DFT results

Within one-shot HSE06 on r²SCAN+rVV10 orbitals and geometries, an unsupported (111) nanosheet comprising 5 cationic layers of orthorhombic Pca21-Hf0.5Zr0.5O2 (polarization along the c axis, alternating Hf/Zr layers, bare surfaces) (remark: not checked against measurements) is found to have an energy of the parent bulk crystal relative to the bulk monoclinic (P21/c) phase of 66.1 meV per cation. an unsupported (001) nanosheet comprising 5 cationic layers of orthorhombic Pca21-HfO2 (polar c axis, bare surfaces, positive and negative faces defined by the polarization before relaxation) was studied in LDA on r²SCAN+rVV10 geometries (remark: not checked against measurements), where its energy of the parent bulk crystal relative to the bulk monoclinic (P21/c) phase equals 48.6 meV per cation. a c-ZrO2 (100) slab in vacuum (Fm-3m, 2 cation layers) (bare surfaces, constrained to its original symmetry) was studied in r²SCAN on r²SCAN+rVV10 geometries (remark: not checked against measurements), where its energy of the parent bulk crystal relative to the bulk monoclinic (P21/c) phase equals 167.6 meV per cation.